First-principles data

crystal	symmetry	method	computed minimum vertical band gap [eV]
BaBiSe2F	P4/nmm	PBEsol	0.557